Computed values

Within ωB97M-V//ωB97X-D3(BJ), the dissociation of an isolated WOF4(AsH3) molecule into WF4(AsH3) and O⁻ upon capture of a free electron (remark: not checked against measurements) is found to have a thermochemical threshold at 0 K of 5.49 eV.
Within r²SCAN-D4//ωB97X-D3(BJ), CN⁻ formation from CH2FCN by gas-phase DEA with loss of neutral CH2F (parent molecule: fluoroacetonitrile) (remark: not checked against measurements) is found to have a thermochemical threshold at 0 K of 0.98 eV.
Within ωB97M-V//ωB97X-D3(BJ), the gas-phase dissociative electron attachment e⁻ + TiCl(NMe2)2 → Ti(NMe2)2⁻ + Cl (remark: not checked against measurements) is found to have a thermochemical threshold at 0 K of 4.75 eV.
Within PBE0-D3(BJ)//ωB97X-D3(BJ), the gas-phase dissociative ionization e⁻ + SiMe2(NHtBu) → SiMe(NHtBu) + CH3⁺ + 2 e⁻ (remark: not checked against measurements) is found to have a thermochemical threshold at 0 K of 12.13 eV.
the dissociative attachment of a free electron to SnH(NH2)2 (gas phase, products Sn(NH2)2⁻ and H) was studied in B2GP-PLYP-D3(BJ)//ωB97X-D3(BJ) (remark: not checked against measurements), where its thermochemical threshold at 0 K equals 0.87 eV.
Within ωB97M-V//ωB97X-D3(BJ), the gas-phase ion-pair formation e⁻ + SnMe(NH2)3 → Sn(NH2)3⁺ + CH3⁻ + e⁻ (remark: not checked against measurements; a structure keeps a stray imaginary mode) is found to have a thermochemical threshold at 0 K of 9.32 eV.
Within r²SCAN-D4//ωB97X-D3(BJ), the gas-phase dissociative electron attachment e⁻ + ZnCl(Me-amd) → ZnCl + Me-amd⁻ (Me-amd: N,N'-dimethylacetamidinato) (remark: not checked against measurements) is found to have a thermochemical threshold at 0 K of 1.94 eV.
Within PBE0-D3(BJ)//ωB97X-D3(BJ), the gas-phase dissociative ionization e⁻ + InH2(tBu) → InH2⁺ + tBu + 2 e⁻ (remark: not checked against measurements) is found to have a thermochemical threshold at 0 K of 8.74 eV.
the gas-phase dissociative ionization e⁻ + InMe2(OMe) → InMe2⁺ + OCH3 + 2 e⁻ was studied in PBE0-D3(BJ)//ωB97X-D3(BJ) (remark: not checked against measurements), where its thermochemical threshold at 0 K equals 8.98 eV.
the gas-phase dissociative ionization e⁻ + In(OMe)3 → In(OMe)2⁺ + OCH3 + 2 e⁻ was studied in B2GP-PLYP-D3(BJ)//ωB97X-D3(BJ) (remark: not checked against measurements), where its thermochemical threshold at 0 K equals 10.20 eV.
the fragmentation of an isolated Mo(C6H6)(CO) molecule into Mo(C6H6)⁻ and CO upon electron attachment was studied in PBE0-D3(BJ)//ωB97X-D3(BJ) (remark: not checked against measurements), where its thermochemical threshold at 0 K equals 1.67 eV.
CCl2⁺ formation from gas-phase CCl2I (e⁻ + CCl2I → CCl2⁺ + I + 2e⁻) was studied in CCSD(T)//ωB97X-D3(BJ) (remark: not checked against measurements), where its thermochemical threshold at 0 K equals 10.77 eV.
Within PBE0-D3(BJ)//ωB97X-D3(BJ), Co(CO)⁺ formation from gas-phase CoH(CO) (e⁻ + CoH(CO) → Co(CO)⁺ + H + 2e⁻) (remark: not checked against measurements) is found to have a thermochemical threshold at 0 K of 9.78 eV.
the ionizing collision of an electron with a free SiFClI2 molecule producing SiFI2 + Cl⁺ + 2e was studied in PBE0-D3(BJ)//ωB97X-D3(BJ) (remark: not checked against measurements), where its thermochemical threshold at 0 K equals 17.40 eV.
Within r²SCAN-D4//ωB97X-D3(BJ), BiCl⁺ formation from gas-phase BiOCl (e⁻ + BiOCl → BiCl⁺ + O + 2e⁻) (remark: not checked against measurements) is found to have a thermochemical threshold at 0 K of 11.76 eV.
Within r²SCAN-D4//ωB97X-D3(BJ), the gas-phase dissociative ionization e⁻ + MoCp(CO)(NO) → Mo(CO)(NO)⁺ + Cp + 2 e⁻ (remark: not checked against measurements; the double hybrid and the other functionals disagree) is found to have a thermochemical threshold at 0 K of 11.62 eV.
Within CCSD(T)//ωB97X-D3(BJ), the gas-phase dissociative electron attachment e⁻ + TeCl(OEt) → TeCl + OEt⁻ (remark: not checked against measurements) is found to have a thermochemical threshold at 0 K of 0.67 eV.
Within PBE0-D3(BJ)//ωB97X-D3(BJ), the dissociation of an isolated ClO2 molecule into ClO and O⁻ upon capture of a free electron (remark: not checked against measurements) is found to have a thermochemical threshold at 0 K of 1.21 eV.
Within r²SCAN-D4//ωB97X-D3(BJ), the gas-phase dissociative electron attachment e⁻ + TaCl4(dmae) → TaCl3(dmae)⁻ + Cl (dmae: 2-dimethylaminoethoxo) (remark: not checked against measurements) is found to have a thermochemical threshold at 0 K of 3.22 eV.
Within B2GP-PLYP-D3(BJ)//ωB97X-D3(BJ), dissociative electron ionisation of an isolated SeCl(NH2) molecule into SeCl⁺, neutral NH2 and 2 outgoing electrons (remark: not checked against measurements) is found to have a thermochemical threshold at 0 K of 11.82 eV.
Within B2GP-PLYP-D3(BJ)//ωB97X-D3(BJ), the gas-phase dissociative electron attachment e⁻ + CF3Cl → CF3⁻ + Cl (remark: not checked against measurements) is found to have a thermochemical threshold at 0 K of 1.89 eV.
SnFCl2⁺ formation from gas-phase SnFCl3 (e⁻ + SnFCl3 → SnFCl2⁺ + Cl + 2e⁻) was studied in CCSD(T)//ωB97X-D3(BJ) (remark: not checked against measurements), where its thermochemical threshold at 0 K equals 12.62 eV.
Within B2GP-PLYP-D3(BJ)//ωB97X-D3(BJ), the dissociation of an isolated COBr molecule into CO and Br⁻ upon capture of a free electron (remark: not checked against measurements) is found to have a thermochemical threshold at 0 K of -3.32 eV.
Within PBE0-D3(BJ)//ωB97X-D3(BJ), the dissociation of an isolated CrCl3 molecule into CrCl2 and Cl⁻ upon capture of a free electron (remark: not checked against measurements) is found to have a thermochemical threshold at 0 K of -0.57 eV.
Within ωB97M-V//ωB97X-D3(BJ), the gas-phase dissociative electron attachment e⁻ + FeCp(NH2) → FeCp⁻ + NH2 (remark: not checked against measurements) is found to have a thermochemical threshold at 0 K of 2.91 eV.
Within B2GP-PLYP-D3(BJ)//ωB97X-D3(BJ), MgBr⁺ formation from gas-phase MgClBr (e⁻ + MgClBr → MgBr⁺ + Cl + 2e⁻) (remark: not checked against measurements) is found to have a thermochemical threshold at 0 K of 12.27 eV.
Within ωB97M-V//ωB97X-D3(BJ), the dissociation of an isolated InCl(PH3) molecule into In(PH3) and Cl⁻ upon capture of a free electron (remark: not checked against measurements) is found to have a thermochemical threshold at 0 K of 0.96 eV.
Within B2GP-PLYP-D3(BJ)//ωB97X-D3(BJ), the gas-phase dissociative ionization e⁻ + BCl3(SMe2) → BCl2(SMe2)⁺ + Cl + 2 e⁻ (remark: not checked against measurements) is found to have a thermochemical threshold at 0 K of 10.20 eV.
the dissociation of an isolated CrF2 molecule into CrF and F⁻ upon capture of a free electron was studied in PBE0-D3(BJ)//ωB97X-D3(BJ) (remark: not checked against measurements), where its thermochemical threshold at 0 K equals 1.75 eV.
the dissociative (e, 2e) ionisation of an isolated Zn(allyl) molecule into a singly charged zinc cation and neutral allyl was studied in ωB97M-V//ωB97X-D3(BJ) (remark: not checked against measurements), where its thermochemical threshold at 0 K equals 9.46 eV.
the gas-phase dissociative ionization e⁻ + NsBu2 → CH3CH2CH(CH3)NC(CH3)CH2CH3⁺ + H + 2 e⁻ (parent molecule: di-sec-butylaminyl radical) was studied in r²SCAN-D4//ωB97X-D3(BJ) (remark: not checked against measurements), where its thermochemical threshold at 0 K equals 9.04 eV.
Within ωB97M-V//ωB97X-D3(BJ), the gas-phase dissociative ionization e⁻ + Si(nBu)F2 → SiF2 + nBu⁺ (rearranged) + 2 e⁻ (remark: not checked against measurements) is found to have a thermochemical threshold at 0 K of 8.43 eV.